First-principles data

| formula | case | theory | remark | result |
|---|---|---|---|---|
| fluorinated monoclinic HfO2(-111), with 18.3 F per nm² | ligand transfer F* + Si(CH3)3(NMe2) → NMe2* + SiF(CH3)3, which hands NMe2 to a top Hf atom (originally bonded to 5 F and 3 O), 1.31 nm² cell | r2SCAN+rVV10 | the starting site has a lower form; the surface is metastable, as it has a lower form | zero-point correction to the activation barrier from the adsorbed state -0.02 eV; ΔZPE of the transition state relative to the separated reactants -0.02 eV; zero-point correction to the adsorption energy before reaction 0 eV; ΔZPE of reaction (separated reactants → separated products) 0.00 eV |
| α-cristobalite SiO2(101) with single silanols (one OH per surface Si) at 4.9 per nm² | reaction O-SiMe3* + OH → O-SiMe2(OH)* + Me (ligand's substitution by a radical; following O-H* + SiMe3(NMe2) → O-SiMe3* + HNMe2; the grafted Si is bonded to one O of the surface), in-plane supercell area 1.63 nm² | r2SCAN+rVV10 | other bonds change too | ΔZPE(Ea) from an intermediate state 0.01 eV |
| Si(111) with one H bonded to every outermost Si atom | etch step (*Si)SiBr3 + Br(g) → *Si• + SiBr4(g) (Br• breaking the last Si-Si back bond; once the site has reacted with 2 HBr), 1.15 nm² slab cell | r2SCAN+rVV10 | - | zero-point correction to the activation barrier from the adsorbed state -0.01 eV |